Simulation summary

| crystal | system | functional | remark | result |
|---|---|---|---|---|
| a free-standing (001) film of 2 cation layers cut from polar orthorhombic (Pca21) Hf0.5Zr0.5O2 | polar axis c, Hf and Zr in alternate planes, with 2 × (O replaced by 2 F) on each face per 26 Å² cell, faces named by its polarization as cut | r2SCAN+rVV10 | not checked against measurements; the film left that phase as it relaxed, and what it became depends on the search; the k-mesh can miss a band edge | ionisation energy (polarization's positive face) 7.91 eV; ionisation energy (polarization's negative face) 7.91 eV; electron affinity (polarization's positive face) 3.12 eV; electron affinity (polarization's negative face) 3.12 eV; calculated band gap (counting any surface states) 4.79 eV |
| slab model of the orthorhombic Pca21 HfO2 (100) surface (free-standing, 2 cation layers) | polar axis c, with 2 H2O taken up on each face per 25 Å² cell | HSE06 on r2SCAN+rVV10 geometries | this method missed its lab check; sensitive to the arrangement of H; the k-mesh can miss a band edge | ionisation energy (from the bulk band edge, mean of both faces) 6.84 eV |
| a free-standing (110) film of 10 cation layers cut from monoclinic (P21/c) ZrO2 | bare | one-shot HSE06 on r2SCAN+rVV10 orbitals and geometries | not checked against measurements; the k-mesh can miss a band edge | ionisation energy (mean of both faces) 6.79 eV; electron affinity (mean of both faces) 1.46 eV; calculated band gap (counting any surface states) 5.33 eV |
| free-standing α-Al2O3(0001) slab (corundum, R-3c) with 12 cation layers | indexed on a 4.8 × 4.8 × 13.0 Å cell, bare | one-shot HSE06 on r2SCAN+rVV10 orbitals and geometries | this method missed its lab check; the k-mesh can miss a band edge | ionisation energy (from the bulk band edge, mean of both faces) 7.54 eV |